Computed values

compound & case & theory & remark & minimum E$_{seg}$ with respect to an equivalent bulk NiAl site (negative if bound) [eV] \\
\hline
Ni-site Mg in the Σ5 (310)/[001] symmetric tilt GB of NiAl with the CsCl structure & 1.29 solute atoms per nm² & RPBE & not checked against measurements & -1.07 \\